DFT results

Ta5Ge3 (space group I4/mcm), (213) surface by r2SCAN+rVV10 => surface energy γ 2.3 J/m^2